- Cl on an Al site at the Σ9 (221)[1-10] symmetric tilt grain boundary of CsCl-structured NiAl, on an Al site at a distance of 2.3 Å from the grain boundary plane, 1 solute atom per 0.74 nm² of boundary: r2SCAN (remark: not checked against measurements) E_seg relative to a substitutional site in bulk NiAl (negative if bound) -1.33 eV